α-quartz SiO2 (P3221), Hf on Si's site next to interstitial F, in its lowest form at each charge; DFT-r2SCAN (remark: not checked against measurements); relaxation volume (charge -1, Fermi level at the valence band top) 43.3 Å³; relaxation volume (charge -1, Fermi level at the conduction band bottom) 28.4 Å³; slope of the formation energy with tensile biaxial strain in the (001) plane (charge -1, Fermi level at the valence band top) -236 meV/%; slope of the formation energy with tensile strain under uniaxial stress along [100] (charge -1, Fermi level at the valence band top, minimum over orientations) -139 meV/%; slope of the formation energy with tensile strain under uniaxial stress along [100] (charge -1, Fermi level at the valence band top, maximum over orientations) -60 meV/%
HfSiO4 (I41/amd), P on Si's site next to Y on Hf's site, in its lowest form at each charge; DFT-r2SCAN (remark: not checked against measurements); relaxation volume (charge 0) 6.8 Å³; slope of the formation energy with tensile biaxial strain in the (001) plane (charge 0) -186 meV/%; slope of the formation energy with tensile strain under uniaxial stress along [100] (charge 0) -88 meV/%
β-Ga2O3 (C2/m), Li on Ga's site next to Si on Ga's site, in its lowest form at each charge; DD-r2SCAN (remark: not checked against measurements); relaxation volume (charge 0) -2.7 Å³
β-silicon nitride (P6$_3$/m, No. 176), Si$_{\mathrm{N}}$–Si$_{\mathrm{N}}$, in its lowest form at each charge; DFT-HSE06 (remark: the pair may not be bound; not checked against measurements); relaxation volume (charge +2, Fermi level at the valence band top) 32.3 Å³; relaxation volume (charge +2, Fermi level at the conduction band bottom) 36.8 Å³; slope of the formation energy with tensile biaxial strain in the (001) plane (charge +2, Fermi level at the valence band top) -1339 meV/%; slope of the formation energy with tensile strain under uniaxial stress along [100] (charge +2, Fermi level at the valence band top) -386 meV/%
monoclinic HfO2 (P21/c), C on O's site next to Ca on Hf's site, in its lowest form at each charge; DD-r2SCAN (remark: the pair may not be bound; not checked against measurements); relaxation volume (charge -3, Fermi level at the valence band top) 18.3 Å³; relaxation volume (charge -3, Fermi level at the conduction band bottom) 14.6 Å³
sinoite (disilicon dinitride oxide), Zr$_{\mathrm{i}}$, in the lowest form on its migration path; DFT-r2SCAN (remark: not checked against measurements); relaxation volume (charge +2, Fermi level at the valence band top) 0.5 Å³; relaxation volume (charge +2, Fermi level at the conduction band bottom) 21.8 Å³
theta-alumina, Zn$_{\mathrm{i}}$, in the lowest form on its migration path; DFT-PBEsol (remark: a rival form or path lies close; not checked against measurements); relaxation volume (charge 0) 17.8 Å³
CuAl (C2/m, No. 12), N at a vacancy of Cu near Cu on Al's site, replacing one 2d Al atom, cell with β = 125°; DFT-r2SCAN (remark: probably only metastable against splitting into two defects); relaxation volume (240-site supercell) -3.5 Å³; distance from the defect atom to the nearest Al atom 1.83 Å; Bader charge of the N defect atom -2.33 e